{"formula": "HgGa2S2Se2", "sg": "C2", "case": "at 2 GPa", "xc": "DFT (PBEsol)", "volume per atom [Å³ per atom]": 22.7}